Formula & Case & Theory & Remark & Result \\
\hline
SiHCl3 adsorbed on Si-terminated IrSi(011) (axes b < a < c) precovered with 7.6 Si per nm² & 1.57 nm² cell & rev-vdW-DF2 & - & d_max(Cl-Si) within the adsorbate 2.05 angstrom; d_Si–H of the adsorbed species 1.48 angstrom \\
Si2Cl6 on Si-terminated TaSi2(10-12) with 11.8 preadsorbed Si atoms per nm² & 1.53 nm² of surface per periodic cell & rev-vdW-DF2 & - & d_max(Cl-Si) within the adsorbate 2.06 angstrom; r(Si–Si) within the adsorbate 2.37 angstrom \\
SiH2Cl2 adsorbed on Si-terminated NiSi2(111) precovered with 7.8 CO per nm² & 1.15 nm² cell & rev-vdW-DF2 & the surface itself rearranges; the layer rearranges into a lower form than its reference; an adsorbed state may be short-lived; the layer has a lower arrangement that the search missed; the layer is metastable & d_max(Cl-Si) within the adsorbate 2.08 angstrom; d_Si–H of the adsorbed species 1.48 angstrom \\